Simulation summary

CaTcIrSi$_{2}$ (I$\bar{4}$m2, No. 119); r2SCAN; ε″ (interband, 3 eV) 10; ε″ (interband, 5 eV) 7.6
Ni$_{3}$Zn$_{2}$Al (P4/mmm, No. 123); r2SCAN; ⟨V$_{Bader}$⟩(Ni) 14.0 Å³; ⟨V$_{Bader}$⟩(Zn) 11.3 Å³; ⟨V$_{Bader}$⟩(Al) 5.3 Å³
Cr$_{6}$MnFe (P4/mmm, No. 123); r2SCAN; heat of formation 0.12 eV atom⁻¹
Ti3FeRh4 (C2/m); r2SCAN; ⟨V$_{Bader}$⟩(Ti) 9.2 Å³; ⟨V$_{Bader}$⟩(Fe) 11.8 Å³; ⟨V$_{Bader}$⟩(Rh) 18.7 Å³